Calculated properties

crystal	symmetry	system	functional	remark	result
cyclo[CH(SiI)CHCHCHCH] on NiSi(010), terminated by both Ni and Si, axes b < a < c	-	-	rev-vdW-DF2	this method missed its lab check	formation energy relative to HI(g), SiH₄(g), CH₄(g) and H₂(g) 2.55 eV
second transition state in the aqueous cleavage of the Si-N bond of Si(OSiH3)(NH2)2-NHSiH3 (a cluster model of silicon oxynitride) by H2F3⁻	-	3 further explicit waters, etchant at 1 mol/L, associative path; at this point: H transfer	B3LYP-D4/C-PCM	-	Si–N(leaving group) distance 1.719 angstrom; imaginary-mode frequency ν_i (magnitude) 854 cm-1
cyclo[CH₂CH₂CH₂CH₂CH₂CH]* → cyclo[CH₂CH₂CH₂CH₂CHCH]* + H* on Si/Ti-terminated Ti₅Si₃(0001)	-	-	harmonic transition-state theory on rev-vdW-DF2	this method missed its lab check on barriers; the program warned about an electronic state	log10 of the forward rate constant in s⁻¹ at 200 °C 4.6; log10 of the forward rate constant in s⁻¹ at 300 °C 6.1; log10 of the forward rate constant in s⁻¹ at 400 °C 7.2; log10 of the site-normalized backward rate constant in s⁻¹ at unit coverages, 300 °C -1.2
rhombohedral LaAlO3	R-3c	In migration by the interstitial mechanism, path: the lowest for long-range travel within one plane, charge +1	GGA-PBEsol	rough, as the host's stress is far from linear; depends on the cell's size; a rival form or path lies close; not checked against measurements	lowest principal value of the migration dipole tensor, P_saddle − ⟨P_ground⟩ with the ground state averaged over its orientations (positive when it dilates the lattice) -8.5 eV; intermediate principal component of the activation elastic dipole, saddle point minus orientation-averaged ground state (positive if it expands the crystal) -0.5 eV; largest principal value of the saddle-point elastic dipole tensor relative to the orientationally averaged ground-state dipole tensor (positive for lattice expansion) 27.0 eV
RuAl(110) with 6.0 Cl per nm² on its terrace	-	etch step *RuCl3 + *Cl → RuCl4(g) (the Ru is an adatom, and takes Cl from the terrace), 1.00 nm² supercell	transition-state theory on rev-vdW-DF2//r2SCAN+rVV10	not checked against measurements; its electronic state is in doubt; r2SCAN+rVV10's magnetism here may be an artefact; the products lie above the transition state; the saddle may be that of another motion	log10(k [s⁻¹]) of the activated step at 25 °C 9.3; log10(k [s⁻¹]) of the activated step at 250 °C 10.6; log10(k [s⁻¹]) of the activated step at 600 °C 11.3
amorphous GaZnO_x (Ga/Zn = 1/5)	-	O atom (bonded to 1 Ga and 3 Zn; to 1 Ga and 2 Zn without the defect; 3.01 Å from the defect) at an O vacancy holding one H (charge -1; as H on metal; the missing O was bonded to 1 Ga and 2 Zn; nearest metals Ga at 1.5 Å, Zn at 1.5 Å, Zn at 1.9 Å, Zn at 3.1 Å and Zn at 3.2 Å)	LAK on r2SCAN geometries	such values missed their lab check; a learned potential made the glass; it may ionize in a larger cell; metals trap two of the electrons, and in HSE06 such forms are almost never as stable as charge +1	C_Q (e²qQ/h) of ¹⁷O 2.37 MHz
amorphous InZnO_x (In/Zn = 1/2)	-	O atom (of a hydroxyl; neighbours Zn at 1.96 Å (which has 4 O), Zn at 2.18 Å (5 O), In at 2.28 Å (6 O); H at 1.000 Å; 1.0 Å from the defect) at interstitial H (charge -1; as a hydroxyl; nearest metals Zn at 2.5 Å, Zn at 2.7 Å, In at 2.8 Å, Zn at 2.8 Å and In at 3.1 Å)	LAK on r2SCAN geometries	such values missed their lab check; a learned potential made the glass; it may ionize in a larger cell; metals trap two of the electrons, and in HSE06 such forms are almost never as stable as charge +1; includes a lasting rearrangement of the glass	C_Q (e²qQ/h) of ¹⁷O -4.31 MHz; EFG asymmetry parameter η 0.52
bare Cu(111)	-	C atom (bonded to 3 H and C; one of 3 alike) of intact adsorbed AsH2(tBu), coverage 1.14 per nm²	r2SCAN ΔSCF on r2SCAN+rVV10 geometries	not checked against measurements	initial-state part of the C 1s shift (relative to C bonded to 3 H and C in gaseous AsH2(tBu), after adding the adsorbate-free surface's work function) 1.19 eV
HCHO on Ir(111) at an initial Cp coverage of 1.9 nm⁻²	-	supercell area of 1.61 nm²	optB88-vdW//rev-vdW-DF2	the same calculation in rev-vdW-DF2 missed its lab check on clean surfaces; an adsorbed state may be short-lived; the layer has a lower arrangement that the search missed; the clean surface's cell may differ in width	ΔE_ads relative to the clean surface (positive = weaker adsorption) 0.02 eV
HfO₂(-111) (monoclinic, clean surface)	-	band of the C-H stretch of CH3 bonded to N (the higher in wavenumber of 2 such; one mode per cell) at the reacting site after the step SiMe2(NMe2)2 → SiMe2(NMe2)* + NMe2*, 1.3 nm² surface cell	GGA-PBEsol	not checked against measurements; the product may have lower forms; rough, from few k-points	absolute IR intensity A per cell (E ∥ surface, both directions summed) 19 km/mol
monoclinic ZrO₂	#14	complex of hafnium on the zirconium site and tantalum on the zirconium site, charge 0, spin 1/2, about C1 symmetry, nucleus: O with 1 Ta at 2.15 Å and 3 Zr at 2.18 to 2.29 Å, 2.15 Å from the atom with the most spin	HSE	-	Fermi contact hyperfine coupling a_iso of ¹⁷O 1.61 MHz; axial component of the ¹⁷O hyperfine tensor, (A∥ − A_iso)/2 -4.16 MHz; ¹⁷O NQCC -1.19 MHz; EFG asymmetry parameter η 0.34; N↑ − N↓ in the atom's Voronoi cell 0.043 electrons; N_p↑ − N_p↓ in the atom's PAW sphere 0.009 electrons
Mo(CH₂CHCH₂)(CO)₂* dissociation into Mo(CH₂CHCH₂)(CO)* and CO* on Mo(111)	-	-	harmonic transition-state theory on RPBE//rev-vdW-DF2	-	log10 of the forward rate constant in s⁻¹ at 200 °C 12.6; log10 of the forward rate constant in s⁻¹ at 300 °C 12.7; log10 of the forward rate constant in s⁻¹ at 400 °C 12.7
amorphous Ti45N30O25	-	melt-quenched, atoms at rest	r2SCAN + Kubo-Greenwood on PBEsol geometries	this method missed its lab check on glasses; the true value may be far higher, owing to localization; a learned potential made the glass	residual dc resistivity 349 μΩ·cm
amorphous In-Ga-Zn-O (In:Ga:Zn = 10:1:1)	-	O atom (bonded to 4 In; to 3 In without the defect; 2.79 Å from the defect) at an O vacancy holding two H (charge 0; as two H on metals; the missing O was bonded to 2 Ga and 1 Zn; nearest metals Ga at 1.6 Å, Ga at 2.1 Å, Zn at 2.1 Å, Ga at 3.2 Å and In at 3.5 Å)	r²SCAN	not checked against measurements; a learned potential made the glass; includes a lasting rearrangement of the glass; with the core hole its sign may differ	initial-state O 1s core-level binding energy shift relative to the O average in the defect-free film -0.29 eV; defect-induced initial-state shift in the O 1s binding energy of the same atom 0.41 eV
RhSi	#62	lanthanum on the rhodium site	optB86b-vdW on r2SCAN geometries	not checked against measurements	defect formation energy of dissolved La, chemical potentials fixed by bulk La and bulk Rh 3.12 eV
amorphous In-Ga-Zn-O (In:Ga:Zn = 2:1:2)	-	O atom (bonded to 2 In and 1 Zn at 1.91 to 2.15 Å), pristine, quenched model 7	r2SCAN with semicore states	such values missed their lab check; a learned potential made the glass	C_Q (e²qQ/h) of ¹⁷O -5.18 MHz
Al₃Sc	#221	bismuth diffusion by exchange with a vacancy, Al-substitutional, in a pair with V_Al, rich limits at Δμ_i = 0 or zero vacancy formation energy, whichever is reached first, without other compounds	r²SCAN	this method missed its lab check; diffusion in real samples may be far faster	activation energy of diffusion with equilibrium vacancies, Al-rich 2.20 eV; activation energy of diffusion with equilibrium vacancies, Sc-rich 1.54 eV
bare β-Mo2N(001)	-	etch step *NH2 + *NH → *N + NH3(g) (NH3 forming from NH2 and a neighbouring NH; once the site has reacted with 3 HCl), 1.44 nm² cell	r2SCAN+rVV10	not checked against measurements; its electronic state is in doubt; r2SCAN+rVV10's magnetism here may be an artefact; the initial surface may have a lower form; the surface is metastable, as it has a lower form	reaction energy to the adsorbed products, before desorption 0.14 eV
the third intermediate in the aqueous cleavage of the Si-O bond of SiF3-OSiH3 (a cluster model of SiO2) by H3PO4	-	2 further explicit waters, etchant at 1 mol/L, associative path; at this point: adduct	B3LYP-D4/C-PCM	-	Si–O(leaving group) distance 1.877 angstrom
amorphous GaZnO_x (Ga/Zn = 5/1)	-	O atom (bonded to 2 Ga and 1 Zn at 1.80 to 2.05 Å), pristine, quenched model 6	r2SCAN with semicore states	such values missed their lab check; a learned potential made the glass; the sign means little, as η is near 1	C_Q (e²qQ/h) of ¹⁷O 5.44 MHz
InAl₃As₄	#215	cobalt on the aluminum site, ordered alloy	DD-RSH-CAM	this charge state isn't settled	minimum Co–As interatomic distance in charge state +1 2.51 angstrom; off-center distance of the Co dopant, charge state +1 0.00 angstrom; minimum Co–As interatomic distance in charge state 0 2.51 angstrom; off-center distance of the Co dopant, charge state 0 0.01 angstrom; minimum Co–As interatomic distance in charge state -1 2.50 angstrom; off-center distance of the Co dopant, charge state -1 0.00 angstrom
ScAl	#221	B trapped at a vacancy of Al, B coordination: 8 Sc + 6 Al	RPBE on rescaled r2SCAN geometries	not checked against measurements	binding energy E_b between the vacancy and the B interstitial (zero-point vibrations omitted, positive if binding is favourable) 0.45 eV; trapping energy of interstitial boron at the vacancy (positive if trapping is favourable, including r2SCAN zero-point energy) 0.52 eV
4H-SiC	-	osmium on the silicon site, 4H polytype, charge +2, spin 1, on the quasi-cubic site of Si, about C3v symmetry, nucleus: C with 4 Si at 1.87 to 1.90 Å, 3.64 Å from the atom with the most spin, mean of 6 alike	DD-PBE0 on HSE06 geometries	-	¹³C Fermi contact term a 1.23 MHz; ¹³C anisotropic hyperfine parameter b (A∥ = a + 2b) 0.56 MHz; N↑ − N↓ in the atom's Voronoi cell 0.006 electrons
Mg_3/ML-MoTe₂ (ML = monolayer)	-	lowest-energy 3D or upright configuration	r2SCAN+rVV10	the program warned about an electronic state	shortest intracluster Mg–Mg distance 2.98 angstrom; closest contact with a surface Te atom 2.97 angstrom; Hirshfeld net spin population N↑ − N↓ of the cluster 0.7 μ_B; energy to detach the cluster from the support with its shape held frozen (positive if bound) 0.95 eV
reaction 17/8 Mo5Si3(s) + Mo(PF3)6(g) → 15/8 Mo3Si(s) + 6 MoP(s) + 9/2 SiF4(g)	-	-	optB88-vdW//rev-vdW-DF2	this method missed its lab check, putting depositions too far uphill	electronic reaction energy ΔE_r -16.50 eV; reaction free energy at 200 °C with each gas at 1 bar -18.85 eV; reaction free energy at 300 °C with each gas at 1 bar -19.29 eV; reaction free energy at 400 °C with each gas at 1 bar -19.72 eV
amorphous SiO2 with 4.1 OH per nm²	-	band of the Si-O stretch of OH bonded to Si (mixed with the Si-O stretch of O bonded to Ru and Si; the highest in wavenumber of 3 such; one mode per cell) at the reacting site after the step O-H* + O-Ru(C5H5)* → (O)2Ru* + CpH (earlier: RuCp2 binds at O-H and loses Cp as CpH), 1.5 nm² cell	r2SCAN+rVV10	not checked against measurements; one small patch, and a learned potential made the glass; the product may have lower forms	absolute IR intensity A per cell (E-field perpendicular to the surface) 4.9 km/mol
amorphous InGaZnO₄ quenched at 270 K/ps	-	H that isn't a hydroxyl's at an O vacancy holding one H (charge 0; with one electron trapped on metals)	LAK on r2SCAN geometries	not checked against measurements; a learned potential made the glass; such forms are almost never the stable ones; some sites may ionize in a larger cell; some sites aren't minima in HSE06; some sites have a separate and much higher structure than the next lower charge's	mean ¹H A_iso over 21 sites 46 MHz; ¹H isotropic hyperfine coupling a_iso (lowest of 21 sites) 2.0 MHz; maximum isotropic hfc constant for ¹H (21 sites) 205 MHz; 1σ spread in A_iso(¹H) across 21 sites 56 MHz; mean isotropic hyperfine coupling constant of ¹H over the 3 sites bonded to 1 In and 1 Ga 83 MHz; mean isotropic hyperfine coupling constant of ¹H over the 5 sites bonded to 1 In and 1 Zn 32 MHz
2H-AlN	-	complex of magnesium on the aluminum site and yttrium on the aluminum site, most stable geometry for each charge state	HSE	not checked against measurements	trap level E_t − E_v (+/0) 0.09 eV; pressure coefficient of the (+1/0) charge transition level with respect to the valence band edge -3 meV/GPa; shift per unit pressure of the (+1/0) trap depth measured from the conduction band edge, E_C − E_T 46 meV/GPa
C	#227	complex of substitutional nitrogen and substitutional oxygen, charge -1, Cs symmetry, atom: the defect's O, with 2 C as neighbours	r²SCAN	-	largest eigenvalue of the on-site force-constant matrix (all other atoms held fixed) 53.3 eV/Å²; on-site IFC (intermediate axis, other atoms fixed) 33.1 eV/Å²; minimum principal value of the onsite force-constant tensor Φ_ii (all other atoms clamped) 12.2 eV/Å²
gaseous BCl3(OMe2)	-	name: trichloro(dimethyl ether)boron	G0W0@ωB97X-D3(BJ)//ωB97X-D3(BJ)	not checked against measurements	binding energy of occupied level 14 counted down from the HOMO, degenerate levels counted once 23.4 eV; binding energy of occupied level 15 counted down from the HOMO, degenerate levels counted once 24.5 eV; binding energy of occupied level 16 counted down from the HOMO, degenerate levels counted once 24.7 eV; binding energy of occupied level 17 counted down from the HOMO, degenerate levels counted once 24.9 eV; binding energy of occupied level 18 counted down from the HOMO, degenerate levels counted once 25.7 eV; binding energy of occupied level 19 counted down from the HOMO, degenerate levels counted once 34.5 eV
gaseous W(CH3)3(OH)3	-	-	ωB97X-D3(BJ)	-	dipole moment 1.18 D
Ni₂Al₃	#164	iridium diffusion by exchange with a vacancy, replacing nickel, with a nickel-site vacancy as its partner	r²SCAN	-	Q_Bader(Ir), lowest-energy state -4.65 e; μ(Ir) in the lowest-energy state 0 μ_B; ground-state relaxation volume 4.9 Å^3; shortest Ir-Al distance in the lowest-energy state 2.44 angstrom; shortest Ir-Ni distance in the lowest-energy state 2.74 angstrom